Formula & Space group & Method & Remark & E$_{mix}$ (ref. SnO$_2$ and HfO$_2$, both P42/mnm) [meV atom⁻¹] \\
\hline
tetragonal SnHfO$_4$ & I4$_1$md & PW91 & doubtful: it includes the strain energy of another functional's geometry & 27.90 \\